Simulation summary

| Compound | Symmetry | Case | Theory | Result |
|---|---|---|---|---|
| NiPd5B | Cm | - | r²SCAN | volume 13.5 Å³ per atom |
| W2Re10C7 | R-3m | - | r²SCAN | bulk modulus 419 GPa |
| Li2MnSn2Ta4S9 | R3m | - | r²SCAN+rVV10 | density 6.66 g/cm³; energy above competing phases 39 meV/atom; cohesive energy 5.33 eV/atom; states at Fermi level 0.18 per eV per atom |
| LiLuO2 | I41/amd | - | r²SCAN | volume 11.9 Å³ per atom |
| CoPtGa2O6 | P-1 | - | r²SCAN+U | volume 10.7 Å³ per atom |
| YSiB | P-6m2 | - | r²SCAN | calculated band gap 0.00 eV |
| V2OS3 | C2/m | - | r²SCAN+rVV10 | calculated band gap 0.00 eV |
| MgMnFeS3 | P4/nmm | - | r²SCAN+rVV10 | density 3.68 g/cm³; energy above competing phases 49 meV/atom; cohesive energy 4.30 eV/atom; states at Fermi level 0.18 per eV per atom |
| Ru2Be17 | R-3m | - | r²SCAN | magnetic moment 0.00 μB per atom |
| Sn2MoO4 | P4/nmm | - | r²SCAN+rVV10 | density 6.24 g/cm³; energy above competing phases 276 meV/atom; cohesive energy 4.96 eV/atom; states at Fermi level 0.19 per eV per atom |
| Ti3Mn4Al | P4/mmm | double counting: fixed, bands: pbesol, kelvin: 600 | PBEsol+DMFT at 600 K with a fixed double counting, paramagnetic | paramagnet's gap by DMFT 0.0 eV; mass enhancement by DMFT 2.42; electronic heat capacity coefficient γ by DMFT, per formula unit 79.6 mJ/(mol K²); paramagnet's largest lasting local moment along one axis by DMFT 1.33 μB; largest instantaneous local moment along one axis by DMFT 2.35 μB |
| ilmenite-type CuVO3 | R-3 | - | r²SCAN | magnetic moment 0.00 μB per atom |
| NaZnBi6 | P3m1 | - | r²SCAN | formation energy -0.10 eV per atom |
| YCu5S4 | Pna21 | - | r²SCAN+rVV10 | calculated least direct gap 1.42 eV |
| Nb6Pd7Zn16 | Fm-3m | - | the learned potential PET-MAD, at its own relaxed structure and not DFT's | volume in a learned potential, at its own relaxed structure 15.17 Å³ per atom; formation energy in a learned potential, at its own relaxed structures -0.296 eV per atom; energy above rivals in a learned potential, at its own relaxed structures 116 meV per atom |
| Cu5InO4 | Pbcn | - | r²SCAN | density 6.63 g/cm³; energy above competing phases 57 meV/atom; cohesive energy 4.11 eV/atom |
| VN | P63/mmc | (10-12) surface | r²SCAN | surface energy 2.65 J/m² |
| Ti3Ru2Ir3Si2O20 | Cmm2 | - | r²SCAN+U | shear modulus 125 GPa; Young's modulus 324 GPa |
| CaIrO3F | P63/mmc | - | r²SCAN | formation energy -1.83 eV per atom |
| Li5AsO | P21/m | - | r²SCAN+rVV10 | volume 12.2 Å³ per atom |
| Cr2Ga3Si | Cmce | - | r²SCAN | density 6.32 g/cm³; energy above competing phases 58 meV/atom; cohesive energy 3.45 eV/atom; states at Fermi level 0.23 per eV per atom |
| FeTiAsSe2 | P21/m | - | r²SCAN+rVV10 | magnetic moment 0.00 μB per atom |
| Zr2MoAl | Fm-3m | - | r²SCAN | bulk modulus 138 GPa |
| MnFeAl2 | I4/mmm | - | r²SCAN | density 5.12 g/cm³; energy above competing phases -7 meV/atom; cohesive energy 4.06 eV/atom; states at Fermi level 0.47 per eV per atom |
| Fe3Cu2ZnAl4 | Pmmm | - | r²SCAN | bulk modulus 105 GPa |
| Ba2Sr3O5 | C2/m | - | r²SCAN | formation energy -2.87 eV per atom |
| Bi4OTe3IF3 | Cm | - | r²SCAN+rVV10 | volume 25.6 Å³ per atom |
| MnAs | P63/mmc | - | r²SCAN | shear modulus 15 GPa; Young's modulus 42 GPa |
| (0001) NaRaP surface | P63/mmc | - | r²SCAN | surface energy 0.52 J/m² |
| YGa3O6 | C2/c | - | r²SCAN | volume 11.5 Å³ per atom |
| Ru4B | P-6m2 | - | r²SCAN | formation energy -0.10 eV per atom |
| ScSnSbS5 | Pnma | - | r²SCAN+rVV10 | density 3.81 g/cm³; energy above competing phases 58 meV/atom; cohesive energy 4.16 eV/atom |